DFT results

Compound & Space group & Method & Remark & Result \\
\hline
Cr4SeS5 & P1 & r²SCAN+rVV10 & the magnetic order is undecided & largest atomic moment 2.65 μB; magnetisation 0.00 T; lead of parallel spins over the best other order -22 meV per magnetic atom \\
Y5In3 & P63/mcm & DFT-r2SCAN & - & formation energy -0.5 eV/atom \\
AuSb4P5 & P2/m & r²SCAN+rVV10 & - & formation energy 0.1 eV/atom \\
SiTe3 & P2_1/c & r²SCAN+rVV10 & - & calculated least direct gap 1.22 eV \\